Computed values

Formula  Space group  Case  Theory  Remark  Result
Hf$_3$Pt intermetallic  Cmcm  fixed Hf$_3$Co cell  PBEsol  -  density of states within about 0.2 eV of the Fermi level 1.095 states/eV per atom
Gd$_2$CuO$_4$ (gadolinium copper oxide)  I4/mmm  -0.8% strain applied along the [100] axis  PBEsol  -  density of states within about 0.2 eV of the Fermi level 0.111 states/eV per atom; spin polarisation near the Fermi level 11.29 %; largest spin moment on one atom 6.772 μB; energy relative to the unstrained cell 0.540 meV/atom; uniaxial stress, positive in tension -1.587 GPa
SrVB$_4$ (strontium vanadium boride)  P6/mmm  fixed SrTiB$_4$ cell  r²SCAN  -  density of states within about 0.2 eV of the Fermi level 0.401 states/eV per atom
In$_2$Ga$_2$Sb$_3$As  R3m  -  r2SCAN+rVV10  -  density of states within about 0.2 eV of the Fermi level 0.056 states/eV per atom
Hf$_6$C (hafnium carbide)  P$\bar{3}$1m  -  r²SCAN  -  density of states within about 0.2 eV of the Fermi level 0.580 states/eV per atom
Au2GaPb2  Cmc21  -  HSE06  -  density of states within about 0.2 eV of the Fermi level 0.249 states/eV per atom
Hf$_3$TiPt$_6$ intermetallic  Amm2  ε$_{biax}$ = -0.5% in the (001) plane  r²SCAN  -  density of states within about 0.2 eV of the Fermi level 0.477 states/eV per atom; energy relative to the unstrained cell 0.992 meV/atom; mean in-plane stress, positive in tension -1.808 GPa
Y$_2$Cu$_2$In intermetallic  P4/mbm  +0.8% strain applied along the [110] axis  HSE06  -  density of states within about 0.2 eV of the Fermi level 0.656 states/eV per atom; energy relative to the unstrained cell 0.372 meV/atom; uniaxial stress, positive in tension 0.553 GPa
Nb3Au2  I4/mmm  -  r²SCAN  -  density of states within about 0.2 eV of the Fermi level 0.660 states/eV per atom; shear modulus (Hill average) 60.44 GPa; Young's modulus (Hill average) 163.6 GPa; elastic constant C11 253.1 GPa; elastic constant C12 163.7 GPa; elastic constant C13 139.5 GPa
TiMoP2  P63/mmc  -  LDA  -  density of states within about 0.2 eV of the Fermi level 0.473 states/eV per atom
Ba$_2$NbMoO$_6$ (barium niobium molybdenum oxide)  Fm$\bar{3}$m  at p = 10 GPa  LDA  not the ground state; doubtful: the k-mesh, or the interpolation on it, may be too coarse  density of states within about 0.2 eV of the Fermi level 0.335 states/eV per atom
NbV$_4$Rh intermetallic  F$\bar{4}$3m  +1.5% strain applied along the [001] axis  r²SCAN  -  density of states within about 0.2 eV of the Fermi level 1.223 states/eV per atom; energy relative to the unstrained cell 1.698 meV/atom; uniaxial stress, positive in tension 2.516 GPa
Ba$_3$Sr$_5$Mg intermetallic  Imm2  ε$_{biax}$ = +1.5% in the (010) plane  PBEsol  -  density of states within about 0.2 eV of the Fermi level 1.090 states/eV per atom; energy relative to the unstrained cell 1.139 meV/atom; mean in-plane stress, positive in tension 0.256 GPa
Mn$_2$Hf$_3$Si$_4$ (manganese hafnium silicide)  C2/m  ε$_{biax}$ = +0.75% in the (001) plane  PBEsol  -  density of states within about 0.2 eV of the Fermi level 0.557 states/eV per atom; energy relative to the unstrained cell 1.795 meV/atom; mean in-plane stress, positive in tension 2.600 GPa
YCu$_2$Sn$_2$ intermetallic  P4/nmm  ε$_{biax}$ = +1% in the (001) plane  rMS-RPBEl  doubtful  density of states within about 0.2 eV of the Fermi level 0.307 states/eV per atom
Pt$_5$S (platinum sulfide)  C2/m  -  PBEsol  -  density of states within about 0.2 eV of the Fermi level 0.825 states/eV per atom; shear modulus (Hill average) 59.40 GPa; Young's modulus (Hill average) 164.2 GPa; Poisson's ratio (Hill average) 0.383; longitudinal speed of sound in a polycrystal 4.142 km/s; transverse speed of sound in a polycrystal 1.806 km/s
Nb$_4$W$_2$AgCu intermetallic  R$\bar{3}$m  -  HISS  -  density of states within about 0.2 eV of the Fermi level 0.626 states/eV per atom
Hf$_3$AgCu$_2$Zn$_3$ intermetallic  P$\bar{6}$2m  -  PBEsol  -  density of states within about 0.2 eV of the Fermi level 0.651 states/eV per atom
Cr$_2$TaMoC$_4$ (chromium tantalum molybdenum carbide)  Pmm2  -0.75% strain applied along the [010] axis  PBEsol  -  density of states within about 0.2 eV of the Fermi level 0.471 states/eV per atom; energy relative to the unstrained cell 1.342 meV/atom; uniaxial stress, positive in tension -5.667 GPa
Co$_8$Ge (cobalt germanide)  I4/mmm  -  OFR2  -  density of states within about 0.2 eV of the Fermi level 0.996 states/eV per atom; spin polarisation near the Fermi level -57.30 %; largest spin moment on one atom 1.515 μB
ZrTiSe$_3$Te  Cm  -  LDA  -  density of states within about 0.2 eV of the Fermi level 0.246 states/eV per atom
TiNi$_4$Au intermetallic  F$\bar{4}$3m  -  PBEsol  -  density of states within about 0.2 eV of the Fermi level 0.647 states/eV per atom
MoNi3Si5  P3m1  -  PBEsol  -  density of states within about 0.2 eV of the Fermi level 0.387 states/eV per atom
AgAu$_5$P (silver gold phosphide)  P4/mmm  -  OFR2  -  density of states within about 0.2 eV of the Fermi level 0.328 states/eV per atom
SrMgAg$_4$Sn$_2$ intermetallic  R$\bar{3}$m  -  WC  -  density of states within about 0.2 eV of the Fermi level 0.286 states/eV per atom
Cr$_3$Ge (chromium germanide)  Fm$\bar{3}$m  +1% biaxial (111) strain at constant perpendicular cell length  r²SCAN  -  density of states within about 0.2 eV of the Fermi level 0.630 states/eV per atom; mean Fermi velocity 2.405 10⁵ m/s; spin polarisation near the Fermi level -91.08 %; largest spin moment on one atom 2.951 μB; orbital moment of the most magnetic element -0.004 μB; energy relative to the unstrained cell 2.147 meV/atom
Si$_5$CSn$_4$  R3m  -  HSE06  -  density of states within about 0.2 eV of the Fermi level 0.032 states/eV per atom
CrRu$_2$Ir$_6$ intermetallic  C2/m  ε$_{biax}$ = -0.8% in the (001) plane  PBEsol  -  density of states within about 0.2 eV of the Fermi level 0.885 states/eV per atom; energy relative to the unstrained cell 4.233 meV/atom; mean in-plane stress, positive in tension -6.334 GPa
Nb2RhCo3  R-3m  -  WC  doubtful: the average over energy may be far from the value at the Fermi level itself, and can even change the other way  density of states within about 0.2 eV of the Fermi level 1.578 states/eV per atom
LaC2  Fm-3m  -  PBEsol  -  density of states within about 0.2 eV of the Fermi level 0.885 states/eV per atom; mean Fermi velocity 5.129 10⁵ m/s
Ba$_2$CuF$_6$ (barium copper fluoride)  I4/mmm  -  rVV10  -  density of states within about 0.2 eV of the Fermi level 0.095 states/eV per atom; spin polarisation near the Fermi level -99.53 %; largest spin moment on one atom 0.715 μB
Ta$_5$Nb$_4$ intermetallic  Fmmm  -1.5% strain applied along the [010] axis  optB88-vdW  -  density of states within about 0.2 eV of the Fermi level 1.427 states/eV per atom